Calculated properties

1. Mg13Zn5Te6O36 in P1: DFT-r2SCAN m<sub>e</sub>* 0.40 mₑ